With r²SCAN+rVV10, we obtain for Sr3Ge2As4 (C2/c) a mean Bader effective charge Q_B of Sr of 1.45 e, a mean Bader effective charge Q_B of Ge of 0.38 e and a mean Bader effective charge Q_B of As of -1.27 e.

With r²SCAN, we obtain for O6 Sb1 Sr1 Ta1 (P-31c, trigonal) a mean Bader effective charge Q_B of Sr of 1.72 e, a mean Bader effective charge Q_B of Ta of 3.02 e, a mean Bader effective charge Q_B of Sb of 3.07 e and a mean Bader effective charge Q_B of O of -1.30 e.

Calculations on MgCd2ZnO4 (Imma) with r²SCAN yield a mean Bader effective charge Q_B of Mg of 1.75 e, a mean Bader effective charge Q_B of Cd of 1.23 e, a mean Bader effective charge Q_B of Zn of 1.32 e and a mean Bader effective charge Q_B of O of -1.38 e.

With r²SCAN, we obtain for zinc-blende CrN a mean Bader effective charge Q_B of Cr of 1.49 e and a mean Bader effective charge Q_B of N of -1.49 e.

With r²SCAN, we obtain for In3 Ti4 (P6/mmm, hexagonal) a mean Bader effective charge Q_B of Ti of 0.68 e and a mean Bader effective charge Q_B of In of -0.91 e.

Calculations on TaMnIrPt (Pmmm) with r²SCAN yield a mean Bader effective charge Q_B of Ta of 1.50 e, a mean Bader effective charge Q_B of Mn of 0.68 e, a mean Bader effective charge Q_B of Ir of -1.05 e and a mean Bader effective charge Q_B of Pt of -1.12 e.

Calculations on Co2 Cu1 Sc2 Zn5 (P4/mbm, tetragonal) with r²SCAN yield a mean Bader effective charge Q_B of Sc of 1.50 e, a mean Bader effective charge Q_B of Co of -0.73 e, a mean Bader effective charge Q_B of Cu of -0.22 e and a mean Bader effective charge Q_B of Zn of -0.26 e.

Calculations on Cu1 O6 Sr1 Te2 (C2/c, monoclinic) with r²SCAN+U yield a mean Bader effective charge Q_B of Sr of 1.70 e, a mean Bader effective charge Q_B of Cu of 1.14 e, a mean Bader effective charge Q_B of Te of 2.27 e and a mean Bader effective charge Q_B of O of -1.23 e.

Calculations on Ga5Sn2 (C2/m) with r²SCAN yield a mean Bader effective charge Q_B of Ga of -0.04 e and a mean Bader effective charge Q_B of Sn of 0.11 e.

Calculations on κ-Zr9Mo4S with r²SCAN yield a mean Bader effective charge Q_B of Zr of 0.78 e, a mean Bader effective charge Q_B of Mo of -1.32 e and a mean Bader effective charge Q_B of S of -1.73 e.

Calculations on Ba4CeZr3O12 (Im-3m) with r²SCAN yield a mean Bader effective charge Q_B of Ba of 1.59 e, a mean Bader effective charge Q_B of Ce of 2.32 e, a mean Bader effective charge Q_B of Zr of 2.64 e and a mean Bader effective charge Q_B of O of -1.38 e.

Calculations on Au1 Ca5 Si2 (I4/mcm, tetragonal) with r²SCAN yield a mean Bader effective charge Q_B of Ca of 1.29 e, a mean Bader effective charge Q_B of Au of -2.58 e and a mean Bader effective charge Q_B of Si of -1.93 e.

Calculations on Br8 Cd1 Ge3 (R-3m, rhombohedral) with r²SCAN+rVV10 yield a mean Bader effective charge Q_B of Cd of 1.08 e, a mean Bader effective charge Q_B of Ge of 1.00 e and a mean Bader effective charge Q_B of Br of -0.51 e.

With r²SCAN, we obtain for Ag1 Y1 Zn2 (Fm-3m, cubic) a mean Bader effective charge Q_B of Y of 1.54 e, a mean Bader effective charge Q_B of Ag of -0.70 e and a mean Bader effective charge Q_B of Zn of -0.42 e.

Calculations on La1 Rb3 S6 U2 (C2/m, monoclinic) with r²SCAN+rVV10 yield a mean Bader effective charge Q_B of Rb of 0.79 e, a mean Bader effective charge Q_B of La of 1.88 e, a mean Bader effective charge Q_B of U of 1.94 e and a mean Bader effective charge Q_B of S of -1.36 e.

Calculations on Ge1 Sc2 Zn3 (Pmm2, orthorhombic) with r²SCAN yield a mean Bader effective charge Q_B of Sc of 1.48 e, a mean Bader effective charge Q_B of Zn of -0.61 e and a mean Bader effective charge Q_B of Ge of -1.15 e.